Computed values

At the r2SCAN level, cubic hafnium molybdate in P213 shows a G of 32 GPa and an E of 87 GPa.